With r²SCAN, we obtain for the (10-11) surface of Hf2NiAl3 [R-3m] a r2SCAN molecular adsorption energy of CO of -2.72 eV.